Calculated properties

A (100)-oriented surface of γ-Li₃PS₄ (Li termination above S, from the bulk band edges) was studied in r2SCAN, where its electron affinity (EA) equals 3.17 eV.
A (11-20)-oriented surface of La₂ZnSnO₆ in R-3, No. 148 (2 O termination above O, from the bulk band edges) was studied in r2SCAN, where its electron affinity (EA) equals 2.35 eV.
Within r2SCAN+rVV10, the (011) surface of Ba4Si2Te5Se3 in P1 (ending in Ba over Te, from the bulk band edges) is found to have an electron affinity (EA) of 2.37 eV.
The (01-12) surface of Ba2CaC6O6N6 in R-3 (ending in O (out of BaO) over Ba (out of BaO) and C, from the bulk band edges) was studied in r2SCAN, where its electron affinity (EA) equals 1.50 eV.